Computed values

formula	system	theory	remark	Zr 3d core-level shift relative to the perfect crystal [eV]
monoclinic ZrO<sub>2</sub>	interstitial H atom paired with Zr-site Al (H<sub>i</sub>–Al<sub>Zr</sub>), charge -2, atom: Zr with 1 H at 1.96 Å and 7 O at 2.10 to 2.34 Å, 2.0 Å from the defect	HSE06 ΔSCF on r2SCAN geometries	such values missed their lab check, which had only other elements	-0.79